Calculated properties

At the B3LYP-D4/C-PCM with no outer waters level, ZrF(OH)2(H2O)4⁺ (aq) (pentagonal bipyramid, 2S+1 = 1) shows a length of the Zr–F bond of 1.994 Å, a Zr–O(hydroxo) bond length of 1.999 Å, a shortest zirconium–water bond length of 2.301 Å and a longest Zr–OH2 bond length of 2.374 Å.